First-principles data

Formula & Symmetry & Case & Functional & Remark & Result \\
\hline
defect chalcopyrite Al2ZnTe4 & - & - & GGA-PBEsol & - & ΔHf -0.40 eV per atom \\
AlB2-type YB2 & No. 191 & +2% uniaxial strain along [11-20], other dimensions held & GGA-PBEsol & without LO-TO splitting & highest-frequency Γ mode without LO–TO splitting 629 cm-1 \\